We ran DD-PBE0 on HSE06 geometries on S on O's site next to Ti on Hf's site in monoclinic HfO2 in P21/c (charge -1, spin 1/2, on the O site with 3 Hf at a mean 2.08 Å, about C1 symmetry, nucleus: S with 1 Ti at 2.31 Å and 2 Hf at 2.40 to 2.49 Å, part of the defect, 2.31 Å from the atom with the most spin) (remark: the isotropic part lacks core polarization) and found that its isotropic ³³S hyperfine constant is -7.48 MHz and its b(³³S) [A∥ = a + 2b] is -0.79 MHz.

We ran HSE06 on the Ga_{Ge}–S_{Ge} center in Ge (at the measured lattice, charge 0, spin 1/2, about C3v symmetry, nucleus: S with 3 Ge at 2.48 to 2.49 Å and 1 Ga at 2.52 Å, part of the defect, 2.48 Å from the atom with the most spin) (remark: the cell is far too small for this state; sensitive to the k-mesh; the isotropic part lacks core polarization) and found that its isotropic ³³S hyperfine constant is 262 MHz and its b(³³S) [A∥ = a + 2b] is 4.86 MHz.

We ran r2SCAN on HSE06 geometries on the S_{O}–Zr_{Si} center in alpha-quartz SiO₂ in No. 154 (charge -1, spin 1/2, about C1 symmetry, nucleus: S with 1 Si at 2.02 Å and 1 Zr at 2.47 Å, part of the defect, 2.47 Å from the atom with the most spin) (remark: the isotropic part lacks core polarization) and found that its isotropic ³³S hyperfine constant is 0.33 MHz and its b(³³S) [A∥ = a + 2b] is 4.92 MHz.

When the S_{C}–S_{C} center in 4H-SiC in No. 186 (4H polytype, charge +1, spin 1/2, on the hexagonal site of C and the quasi-cubic site of C, about Cs symmetry, nucleus: S with 4 Si at 2.12 to 2.29 Å, part of the defect, 2.29 Å from the atom with the most spin) is calculated with HSE06 (remark: the isotropic part lacks core polarization), the isotropic ³³S hyperfine constant is 46.8 MHz and the b(³³S) [A∥ = a + 2b] is 0.99 MHz.